GGA-PBEsol run on KGaC2O6 in R-3, No. 148 finished: ΔE_f = -1.72 eV per atom
PET-OMAD-S (machine-learned potential) run on InAl2PAs2 in Immm, No. 71 finished: ΔE_f = -0.18 eV per atom
r²SCAN run on Al2Ge in P63/mmc (remark: doubtful: it includes the strain energy of another functional's geometry) finished: ΔE_f = 0.19 eV per atom
r²SCAN run on Rh3PtB4 in C222, No. 21 finished: ΔE_f = -0.01 eV per atom
r²SCAN run on Cs2VOF5 in I4mm finished: ΔE_f = -3.08 eV per atom
vdW-DF-cx run on Zr3Ni2Ga in P4/mmm (remark: doubtful: it includes the strain energy of another functional's geometry) finished: ΔE_f = -0.44 eV per atom
GGA-PBEsol run on ordered YSi0.5Ge1.5 in C2221, No. 20 finished: ΔE_f = -0.60 eV per atom
r²SCAN run on BaSrS2O6 in R-3, No. 148 finished: ΔE_f = -2.28 eV per atom
r²SCAN run on La2Co2GeSi in P4mm, No. 99 finished: ΔE_f = -0.62 eV per atom
GGA-PBEsol run on BaMgInSn2 in I-4m2, No. 119 finished: ΔE_f = -0.47 eV per atom
r2SCAN+SOC run on Ag2HgSnS4 in I-42m, No. 121 finished: ΔE_f = -0.33 eV per atom
r²SCAN run on RbInW2O8 in P-3m1, No. 164 finished: ΔE_f = -2.25 eV per atom
r2SCAN+D4 run on Cd2Hg4Se3S3 in P1 finished: ΔE_f = -0.43 eV per atom
r2SCAN+D3(BJ) run on CsAuS2 in P4/mbm, No. 127 (remark: doubtful: it includes the strain energy of another functional's geometry) finished: ΔE_f = -0.75 eV per atom
RPA@PBEsol run on WPt2 in Immm, No. 71 (remark: doubtful: it includes the strain energy of another functional's geometry) finished: ΔE_f = -0.37 eV per atom
GGA-PBEsol run on LiBaAlBi2 in I-4m2, No. 119 finished: ΔE_f = -0.57 eV per atom
r²SCAN run on Ba2TaNO3 in Cmcm, No. 63 finished: ΔE_f = -2.75 eV per atom
SCAN run on RbHgInF6 in P312, No. 149 (remark: doubtful: it includes the strain energy of another functional's geometry) finished: ΔE_f = -2.42 eV per atom
MACE-MPA-0 (machine-learned potential) run on Ir3Ni in R-3m, No. 166 finished: ΔE_f = 0.03 eV per atom
DFT-LDA run on Hf3ZrCN3 in Immm, No. 71 (remark: doubtful: it includes the strain energy of another functional's geometry) finished: ΔE_f = -1.92 eV per atom
rSCAN run on ordered ScSb0.5P0.5 in P63/mmc, No. 194 finished: ΔE_f = -1.39 eV per atom
r²SCAN run on Tl2SBr2Cl4 in I4/mmm, No. 139 finished: ΔE_f = -0.65 eV per atom
r2SCAN+D4 run on Ag2AlGaS4 in I-4 (remark: doubtful: it includes the strain energy of another functional's geometry) finished: ΔE_f = -0.83 eV per atom
DFT-LDA run on ScWN3 in Ama2, No. 40 (remark: doubtful: it includes the strain energy of another functional's geometry) finished: ΔE_f = -1.21 eV per atom
PET-OMat-S (machine-learned potential) run on ScNiCuZn in F-43m, No. 216 finished: ΔE_f = -0.32 eV per atom
HSE run on Cd3Hg2Se2Te3 in R3m (remark: doubtful: it includes the strain energy of another functional's geometry) finished: ΔE_f = -0.50 eV per atom
MACE-MPA-0+D3(BJ) (machine-learned potential) run on Zr2NiS4 in Cm finished: ΔE_f = -1.48 eV per atom
PET-MAD-S 1.6 (machine-learned potential) run on CaPd2Au4 in I4/mmm, No. 139 finished: ΔE_f = -0.43 eV per atom
r²SCAN run on RhNiMg2 in P4/mmm, No. 123 finished: ΔE_f = -0.32 eV per atom
AM05 run on ordered In0.25Al0.75Sb in Cm, No. 8 (remark: doubtful: it includes the strain energy of another functional's geometry) finished: ΔE_f = -0.08 eV per atom
GGA-PBEsol run on Hf2GeN4 in P-3m1 finished: ΔE_f = -0.81 eV per atom
HSE run on TiZrV2N4 in P3m1, No. 156 finished: ΔE_f = -1.30 eV per atom